Calculated properties

| Compound | Space group | Case | Functional | two-signed Seebeck coefficient at 600 K [uV/K] |
|---|---|---|---|---|
| CsCuHfTe3 | P21/m | temperature: 600, bands: hse06, doping: 19 | Boltzmann transport in two models of scattering (r2SCAN's bands fitted to HSE06's, with spin-orbit coupling) | 0.0 |
| Sb<sub>4</sub>Te<sub>3</sub>Se<sub>3</sub> | R3m | temperature: 600, bands: hse06, doping: 20 | Boltzmann transport in two models of scattering (r2SCAN's bands fitted to HSE06's, with spin-orbit coupling) | -17 |